First-principles data

1. β-Si3N4(0001) slab carrying 6.0 OH and 6.0 NH surface groups per nm², reaction OH* + Hacac → acac* + H2O (Hacac = acetylacetone (enol)), lateral cell area: 1.50 nm²: r²SCAN+rVV10 (remark: the slab has a lower form) length of the Si-O bond created by the reaction, measured in the product 1.66 Å
2. hydroxylated (-111) surface of monoclinic ZrO2, with 4.5 bridging OH groups per nm², reaction O-H* + Si(nPr)(OMe)3 → O-Si(nPr)(OMe)2* + MeOH (Si(nPr)(OMe)3 = trimethoxy(propyl)silane), lateral cell area: 1.33 nm²: r²SCAN+rVV10 length of the Si-O bond created by the reaction, measured in the product 1.76 Å
3. Si(111) capped by a monolayer of H, one on each topmost Si, etch step (*Si)3SiH + H2O(g) + NH3(g) → (*Si)3Si(OH) + H2(g) + NH3(g) (H2O replacing H, with NH3 as the proton's relay), lateral cell area of 1.15 nm²: r²SCAN+rVV10 equilibrium length of the newly formed Si-O bond in the optimized product structure 1.66 Å
4. α-cristobalite SiO2(101) surface with 4.9 single silanols/nm², etch step (*O)3SiH + H2O(g) → (*O)3Si(OH) + H2(g) (H2O replacing H), periodic slab with a lateral area of 1.63 nm²: r²SCAN+rVV10 Si–O distance of the newly created bond at the product geometry 1.63 Å
5. hydroxylated (0001) surface of α-Al2O3 with a bridging OH density of 15.3 nm⁻², reaction O-H* + Si(nPr)Cl3 → O-Si(nPr)Cl2* + HCl (first ligand exchange), 1.37 nm² slab cell: r²SCAN+rVV10 Si-O internuclear distance across the new bond in the optimized product structure 1.60 Å
6. a-InGaZnO4 surface, OH coverage 6.9 nm⁻², reaction O-H* + O-Si(SiCl3)Cl2* → (O)2Si(SiCl3)Cl* + HCl (later ligand exchange; following O-H* + Si2Cl6 → O-Si(SiCl3)Cl2* + HCl; the grafted Si is bonded to one O of the surface; SiCl3 = trichlorosilyl), 1.16 nm² slab cell: r²SCAN+rVV10 (remark: may be largely strain; one patch of a glass that a learned potential made) Si-O internuclear distance across the new bond in the optimized product structure 1.60 Å
7. bare hexagonal La2O3(0001), reaction SiMe3(NMe2) → SiMe3* + NMe2* (dissociative adsorption), 1.20 nm² slab cell: r²SCAN+rVV10 Si-O internuclear distance across the new bond in the optimized product structure 1.66 Å, N-La internuclear distance across the new bond in the optimized product structure 2.54 Å
8. hydroxylated wurtzite ZnO(0001) (5.6 bridging OH nm⁻²), reaction O-H* + SiMe3(NMe2) → O-SiMe3* + HNMe2 (first ligand exchange), 1.08 nm² slab cell: r²SCAN+rVV10 (remark: the polar slab has an unscreened field) Si-O internuclear distance across the new bond in the optimized product structure 1.63 Å
9. amorphous HfO2 with 6.7×10¹⁴ OH/cm², reaction SiH3Me → SiH2Me* + H* (SiH3Me = methylsilane), lateral cell area: 1.19 nm²: r²SCAN+rVV10 (remark: one patch of a glass that a learned potential made; the product is barely a minimum) length of the Si-O bond created by the reaction, measured in the product 1.67 Å, length of the H-Hf bond created by the reaction, measured in the product 1.92 Å
10. amorphous WO3 with 4.1 OH per nm² (a model of tungsten's native oxide), reaction O-H* + SiMe3(NMe2) → O-SiMe3* + HNMe2 (SiMe3(NMe2) = (dimethylamino)trimethylsilane), 1.46 nm² cell: r²SCAN+rVV10 (remark: one patch of a glass that a learned potential made) length of the Si-O bond created by the reaction, measured in the product 1.70 Å